First-principles data

Compound; Space group; System; Functional; Remark; Result; measured
TaCuSi; Pnma, no. 62; -; r2SCAN; -; "theoretical density 10.96 g cm⁻³; decomposition energy (negative if stable) 15 meV per atom; cohesive energy 5.93 eV/atom; electronic density of states at the Fermi level N(EF) 0.09 per eV per atom"; -
Cr3C2; Cmcm; -; r2SCAN; -; "theoretical density 6.54 g cm⁻³; decomposition energy (negative if stable) 27 meV per atom; cohesive energy 5.12 eV/atom; electronic density of states at the Fermi level N(EF) 0.40 per eV per atom"; Cr3C2 (Pnma): density = 6.68 g/cm³ (288 to 298 K), cohesive energy = 5.59 eV per atom (from measured formation heat and elemental cohesive energies)
ordered Ta0.5Nb0.5O2; C2/m, no. 12; -; HSEsol; -; average volume per atom 13.2 Å³ per atom; -
PtSbS; P213; -; r2SCAN+rVV10; -; "elastic shear modulus 42 GPa; Young's modulus 112 GPa"; -
CuNi9O10; P-1; (10-3) surface; r2SCAN; -; surface energy γ 1.05 J/m²; -
ordered Ta0.5Nb2.5C2; C2/m, no. 12; (11-1) face; r2SCAN; -; surface energy γ 2.63 J/m²; -
CoIr16Si15; Cm; -; r2SCAN; -; average volume per atom 14.0 Å³ per atom; -
LaBi3S6; P21/m, no. 11; (10-1) face; r2SCAN+rVV10; -; valence band maximum below the vacuum level 4.72 eV; -
CaMg3GeN4; Cm; -; r2SCAN; -; B0 120 GPa; -
LaMg4Ag2; P42/mnm; -; r2SCAN+rVV10; -; B0 54 GPa; -
RbSmSe2; R-3m, no. 166; -; r2SCAN+rVV10; -; "theoretical density 5.22 g cm⁻³; decomposition energy (negative if stable) -168 meV per atom"; -
phenakite-type lithium molybdate; -; (21-31) face; r2SCAN; -; surface energy γ 0.49 J/m²; -
CsGaS2-mC16; -; -; r2SCAN; -; theoretical VBM–CBM gap 3.74 eV; -
Mg15CrS16; I4/mmm; (112) surface; r2SCAN; -; surface energy γ 1.09 J/m²; -
Sr3ZnSn2; Pnma, no. 62; -; r2SCAN; -; theoretical VBM–CBM gap 0.00 eV; -
CrRhAs; P-62m; neutral Cr vacancy; r2SCAN; -; change in total cell magnetization due to one vacancy 4.31 μ_B; -
BaAg2Te2; Pnma; -; r2SCAN+rVV10; -; magnetic moment per atom 0.00 Bohr magnetons per atom; -
orthorhombic zinc silicon nitride; -; -; r2SCAN; -; "theoretical density 4.91 g cm⁻³; decomposition energy (negative if stable) -206 meV per atom; cohesive energy 4.90 eV/atom"; -
AgCuHgSiSe4; I-4, no. 82; -; r2SCAN+rVV10; -; average volume per atom 23.7 Å³ per atom; -
YZr2N3; I4/mmm, no. 139; -; LDA; -; B0 246 GPa; -
ZnIn4P4S; R3m, no. 160; substitutional palladium on the indium site; r2SCAN+rVV10, against HSE06's band edges; -; "donor depth below Ec 1.26 eV; acceptor ionization energy 0.71 eV; energy separation between the deepest defect level and the nearest band edge 0.66 eV"; -
orthorhombic holmium chromite; -; (121) face; band alignment (HSE06, as a correction to r2SCAN+rVV10); "about 0.3 eV more on a face of like energy; 4f levels left out"; ΔEc relative to Si (HSE06, lowest-energy surface) 2.01 eV; -
lithium trivanadate; P21/m, no. 11; -; DD-r2SCANH; -; theoretical VBM–CBM gap 3.99 eV; -
Rh2AuSn4; R-3m, no. 166; (10-14) face; r2SCAN; -; vacuum work function 4.47 eV; -